{"formula": "YBO3", "sg": "R-3c", "xc": "HSE06", "calculated minimum direct band gap [eV]": 7.05, "calculated E_g (with SOC) [eV]": 7.05}
{"formula": "Mo2O8PaSr", "sg": "I-4, no. 82", "xc": "r2SCAN+U shifted to the HSE06 gap", "ordinary refractive index at 589 nm": 2.71, "refractive index for 589 nm light polarised parallel to the c-axis": 2.08}